Computed values

ThCsSe2 [P63/mmc, #194]
functional: r2SCAN+rVV10
theoretical density: 6.55 g/cm3
energy relative to the most stable decomposition products: 30 meV per atom
energy of cohesion: 4.89 eV per atom
Fermi-level density of states: 0.68 per eV per atom

orthoferrite YbFeO3 [Pnma]
functional: DFT-r2SCAN
theoretical density: 8.40 g/cm3
energy of cohesion: 5.62 eV per atom
expt.: density 8.35 g/cm³ (orthorhombic)

Rh2CaO4 [Pnma, #62]
functional: DFT-HSE06
HSE06 minimum same-k energy spacing from the lowest conduction band to the next near the conduction band minimum (up to 5 eV): 0.37 eV

wurtzite-derived zinc antimony nitride
functional: the study of doping limits (r2SCAN, against HSE06's band edges)
upper limit of the Fermi level under n-type doping, measured down from the CBM: -0.85 eV
p-type doping limit relative to the valence band maximum: 1.04 eV

Zr6Si2O15 [Cm, #8], compare: elements
functional: DFT (LDA)
computed Kohn–Sham gap in the local-density approximation (LDA): 2.11 eV

WAu2O4 [P-1, #2]
functional: derived from HSE06, and from the study of doping limits (r2SCAN+rVV10, against HSE06's band edges)
width of the Fermi-level window between the doping limits: 1.71 eV

NaBeSb [P63/mmc]
functional: DFT-r2SCAN
formation energy per atom: -0.3 eV per atom

Pt3Ta [Pmmn, #59], (011) facet
functional: DFT-r2SCAN
γ_surf: 2.4 J/m^2

Ba3NiO4 [R-3c], (0001) surface
functional: r2SCAN+rVV10
remark: may be polar
γ_surf: 0.9 J/m^2

indium pyrosilicate (In2Si2O7) [C2/m, #12], (110) facet
functional: PET-MAD, on structures that it relaxed and DFT didn't
remark: on (110), O next to In, H to O
activation energy for H2O* dissociation (ML potential energies and geometries): 0.46 eV
transition-state energy ETS for dissociative adsorption of H2O (ML force field for both relaxation and energies): -0.75 eV
MLIP energy of adjacent coadsorbed H2O fragments (MLIP-relaxed structures): -0.75 eV

Ga2GeSe [P-4m2, #115]
functional: r2SCAN+rVV10
magnetization M: 0.0 μ_B/atom

CuCd2GaTe4 [I-42m]
functional: r2SCAN+rVV10
theoretical density: 5.90 g/cm3
energy relative to the most stable decomposition products: 24 meV per atom
energy of cohesion: 2.87 eV per atom

TaCd15O8Te8 [P1, #1]
functional: DFT-r2SCAN
theoretical density: 6.44 g/cm3
energy relative to the most stable decomposition products: 262 meV per atom
energy of cohesion: 2.83 eV per atom
Fermi-level density of states: 0.10 per eV per atom

NiNb2P [P21/m, #11], (11-2) facet, treated as non-magnetic
functional: DFT-r2SCAN
γ_surf: 2.1 J/m^2

GaCdCa [C2/m, #12]
functional: r2SCAN+rVV10
magnetization M: 0.0 μ_B/atom

Hg2SrTe3 [Cc, #9]
functional: r2SCAN+rVV10
magnetization M: 0.0 μ_B/atom